DFT results

## AlRhZr (P-62m)
DFT (PBEsol) results
ρ: 7.268 g/cm^3
mean nearest-neighbour distance: 2.636 Å
a-axis length: 7.084 Å
lattice parameter c: 3.487 Å
average distance from the Rh site to its 9 nearest neighbors: 2.704 Å

## C4Te6 (P21/c)
rVV10 results
average electron effective mass: 0.64 mₑ

## Nb15Co (Cmmm)
r2SCAN meta-GGA results
a-axis length: 6.521 Å
lattice parameter b: 9.367 Å
lattice parameter c: 9.150 Å
ρ: 8.631 g/cm^3
mean nearest-neighbour distance: 2.780 Å
smallest first-neighbour distance of niobium: 2.729 Å

## AuNiPt2Sc4 (R-3m), at 8 GPa
DFT (PBEsol) results
atomic volume: 16.3 Å³/atom

## CrIrTiZn (F-43m), -2% uniaxial strain along [001]
rSCAN results
total magnetic moment per atom: 0.75 μB/atom

## In2AlAs2Sb (P-3m1)
PET-OMat-S (machine-learned potential) results
bulk modulus: 57 GPa

## MoPt3 (Pm-3m), +1.5% biaxial strain in the (001) plane
AM05 results
atomic volume: 15.1 Å³/atom

## CH4N2O (Pnma)
HSE06+D3 results
calculated minimum direct band gap: 6.908 eV

## AgGaSe2 (Pmn21)
DFT (PBEsol) results
D(E) averaged from about 0.4 eV below to about 0.4 eV above EF: 0.089 states/eV per atom
total energy with respect to the I-42d-ordered phase: 75.32 meV atom⁻¹

## Mn2PtAl3 (Pmmm), spins parallel
HISS results
D(E) averaged from about 0.4 eV below to about 0.4 eV above EF: 0.323 states/eV per atom
spin polarization around the Fermi energy: -35.17 %
max. atomic spin moment ms: 4.056 μ_B

## La2CdZnAs2O2 (P-4m2)
DFT (PBEsol) results
remark: without LO-TO splitting
top zone-centre optical mode: 404 cm^-1

## Zr2FeIr2CoAl2 (P-4m2), +1.5% uniaxial strain along [001]
DFT (PBEsol) results
total magnetic moment per atom: 0.09 μB/atom

## C4TaTiW2 (C2/m)
DFT (PBEsol) results
atomic volume: 10.3 Å³/atom

## AuPF6 (F-43m)
DFT (PBEsol) results
atomic volume: 14.4 Å³/atom

## Ir3Mg4Pt4RhZn4 (P-43m)
SCAN+rVV10 results
enthalpy of formation: -0.57 eV per atom

## Al3GeIr4Rh4Zn4 (P-42m)
HSE06 hybrid DFT results
enthalpy of formation: -0.84 eV per atom